Simulation summary

formula & symmetry & case & method & result \\
\hline
BaSiB$_{2}$O$_{6}$ & R-3, #148 & at 600 K & r2SCAN & median speed of the phonons responsible for heat conduction along the easiest heat-flow direction 2.9 km s⁻¹; median relaxation time τ of the heat carriers in the direction of maximum thermal conductivity 0.71 ps \\
CdLiBO$_{3}$ & P-6, #174 & at 600 K & r2SCAN & median group velocity of heat-carrying phonons along the direction of lowest thermal conductivity 2.3 km s⁻¹; median lifetime of heat-carrying phonons along the direction of lowest thermal conductivity 8.4 ps \\
MgRbP & P4/nmm, #129 & at 600 K & r2SCAN+rVV10 & median speed of the phonons responsible for heat conduction along the easiest heat-flow direction 1.9 km s⁻¹; median relaxation time τ of the heat carriers in the direction of maximum thermal conductivity 5.9 ps \\
ZrMnSe$_{3}$ & P2$_{1}$/m, #11 & at 300 K & r2SCAN+rVV10 & median group velocity of heat-carrying phonons along the direction of lowest thermal conductivity 1.4 km s⁻¹; median lifetime of heat-carrying phonons along the direction of lowest thermal conductivity 16 ps \\
Au$_{3}$F$_{8}$ & P2$_{1}$/c, #14 & at 300 K & r2SCAN+rVV10 & median group velocity of heat-carrying phonons along the direction of lowest thermal conductivity 0.90 km s⁻¹; median lifetime of heat-carrying phonons along the direction of lowest thermal conductivity 9.8 ps \\
quartz-type BPO4 & P3121 & at 300 K & r2SCAN & median speed of the phonons responsible for heat conduction along the easiest heat-flow direction 4.1 km s⁻¹; median relaxation time τ of the heat carriers in the direction of maximum thermal conductivity 8.3 ps \\
BaPdRhO6 & No. 149 & 300 K & r2SCAN & median group velocity of heat-carrying phonons along the direction of lowest thermal conductivity 1.7 km s⁻¹; median lifetime of heat-carrying phonons along the direction of lowest thermal conductivity 11 ps \\
SnCrO$_{4}$ & C2/m, #12 & at 600 K & r2SCAN+U & median speed of the phonons responsible for heat conduction along the easiest heat-flow direction 3.6 km s⁻¹; median relaxation time τ of the heat carriers in the direction of maximum thermal conductivity 3.7 ps \\
TaGaO$_{4}$ & Cmmm, #65 & at 600 K & r2SCAN & median speed of the phonons responsible for heat conduction along the easiest heat-flow direction 3.4 km s⁻¹; median relaxation time τ of the heat carriers in the direction of maximum thermal conductivity 1.8 ps \\
MnCoSeO$_{6}$ & C2/c, #15 & at 300 K & r2SCAN+U & median speed of the phonons responsible for heat conduction along the easiest heat-flow direction 3.3 km s⁻¹; median relaxation time τ of the heat carriers in the direction of maximum thermal conductivity 9.6 ps \\
Ga$_{3}$AsSe$_{3}$ & Cm, #8 & at 300 K & r2SCAN+rVV10 & median group velocity of heat-carrying phonons along the direction of lowest thermal conductivity 1.4 km s⁻¹; median lifetime of heat-carrying phonons along the direction of lowest thermal conductivity 34 ps \\
InS & R-3m, #166 & at 600 K & r2SCAN+rVV10 & median speed of the phonons responsible for heat conduction along the easiest heat-flow direction 1.5 km s⁻¹; median relaxation time τ of the heat carriers in the direction of maximum thermal conductivity 14 ps \\
NbOBr$_{3}$ & P-42$_{1}$m, #113 & at 300 K & r2SCAN+rVV10 & median speed of the phonons responsible for heat conduction along the easiest heat-flow direction 4.4 km s⁻¹; median relaxation time τ of the heat carriers in the direction of maximum thermal conductivity 1.5 ps \\
CuSeO$_{3}$ & P2$_{1}$/c, #14 & at 300 K & r2SCAN+rVV10 & median speed of the phonons responsible for heat conduction along the easiest heat-flow direction 2.0 km s⁻¹; median relaxation time τ of the heat carriers in the direction of maximum thermal conductivity 11 ps \\
La$_{3}$SbO$_{3}$ & C2/m, #12 & at 300 K & r2SCAN & median group velocity of heat-carrying phonons along the direction of lowest thermal conductivity 1.5 km s⁻¹; median lifetime of heat-carrying phonons along the direction of lowest thermal conductivity 12 ps \\
AlAuTe & C2/m, #12 & at 300 K & r2SCAN+rVV10 & median group velocity of heat-carrying phonons along the direction of lowest thermal conductivity 0.84 km s⁻¹; median lifetime of heat-carrying phonons along the direction of lowest thermal conductivity 27 ps \\